{"compound": "Ti6CBr12", "space_group": "P-1", "method": "r2SCAN+U+rVV10", "principal component of the electric field gradient at the carbon site [×10²¹ V/m²]": 0.90, "η_Q(C)": 0.82}
{"compound": "Ag2FeSnS4", "space_group": "I-42m", "method": "r²SCAN", "principal component of the electric field gradient at the silver site [×10²¹ V/m²]": -4.74, "η_Q(Ag)": 0.00, "principal component of the electric field gradient at the iron site [×10²¹ V/m²]": -12.4, "η_Q(Fe)": 0.03, "principal component of the electric field gradient at the tin site [×10²¹ V/m²]": 2.98, "η_Q(Sn)": 0.04}
{"compound": "Li5Ni3Mn2O10", "space_group": "P-1", "method": "r2SCAN+U", "principal component of the electric field gradient at the manganese site [×10²¹ V/m²]": -2.05, "η_Q(Mn)": 0.47, "abs(C_Q) for Mn [MHz]": 16.4, "highest pure quadrupole resonance frequency of manganese [MHz]": 4.73}
{"compound": "Rb2NaSbCl6", "space_group": "Fm-3m", "method": "r2SCAN+rVV10", "principal component of the electric field gradient at the rubidium site [×10²¹ V/m²]": 0.00, "principal component of the electric field gradient at the sodium site [×10²¹ V/m²]": 0.00, "principal component of the electric field gradient at the antimony site [×10²¹ V/m²]": 0.00, "principal component of the electric field gradient at the chlorine site [×10²¹ V/m²]": 9.40, "η_Q(Cl)": 0.00, "abs(C_Q) for Cl [MHz]": 18.6}
{"compound": "Mn2Pd5In", "space_group": "Pbam", "method": "r²SCAN", "principal component of the electric field gradient at the manganese site [×10²¹ V/m²]": -0.95, "η_Q(Mn)": 0.63, "abs(C_Q) for Mn [MHz]": 7.61, "highest pure quadrupole resonance frequency of manganese [MHz]": 2.14, "principal component of the electric field gradient at the indium site [×10²¹ V/m²]": 4.69, "η_Q(In)": 0.97}
{"compound": "CdMnGeCl6", "space_group": "P42nm", "method": "r2SCAN+U+rVV10", "principal component of the electric field gradient at the cadmium site [×10²¹ V/m²]": -1.97, "η_Q(Cd)": 0.26, "principal component of the electric field gradient at the manganese site [×10²¹ V/m²]": -0.89, "η_Q(Mn)": 0.39, "abs(C_Q) for Mn [MHz]": 7.14, "highest pure quadrupole resonance frequency of manganese [MHz]": 2.08}
{"compound": "Y7AlS5", "space_group": "Cmcm", "method": "r²SCAN", "principal component of the electric field gradient at the aluminum site [×10²¹ V/m²]": 1.28, "η_Q(Al)": 0.34, "abs(C_Q) for Al [MHz]": 4.55, "highest pure quadrupole resonance frequency of aluminum [MHz]": 1.34}
{"compound": "C16H24AgKN4O12", "space_group": "I4/m", "method": "r2SCAN+rVV10", "principal component of the electric field gradient at the potassium site [×10²¹ V/m²]": -1.61, "η_Q(K)": 0.00, "abs(C_Q) for K [MHz]": 2.35, "highest pure quadrupole resonance frequency of potassium [MHz]": 1.17, "principal component of the electric field gradient at the silver site [×10²¹ V/m²]": 10.5, "η_Q(Ag)": 0.00}
{"compound": "MnSb2O6", "space_group": "P321", "method": "r2SCAN+U", "principal component of the electric field gradient at the manganese site [×10²¹ V/m²]": -1.03, "η_Q(Mn)": 0.82, "abs(C_Q) for Mn [MHz]": 8.18, "highest pure quadrupole resonance frequency of manganese [MHz]": 2.23}
{"compound": "ZrAu4Al3", "space_group": "R-3m", "method": "r²SCAN", "principal component of the electric field gradient at the zirconium site [×10²¹ V/m²]": 0.03}
{"compound": "La3Ti4O12", "space_group": "Amm2", "method": "r2SCAN+U", "principal component of the electric field gradient at the titanium site [×10²¹ V/m²]": 1.47, "η_Q(Ti)": 0.76, "abs(C_Q) for Ti [MHz]": 8.77, "highest pure quadrupole resonance frequency of titanium [MHz]": 1.76}
{"compound": "Mg3MoN4", "space_group": "Pmn21", "method": "r²SCAN", "principal component of the electric field gradient at the molybdenum site [×10²¹ V/m²]": 4.07, "η_Q(Mo)": 0.23, "abs(C_Q) for Mo [MHz]": 2.16, "highest pure quadrupole resonance frequency of molybdenum [MHz]": 0.642}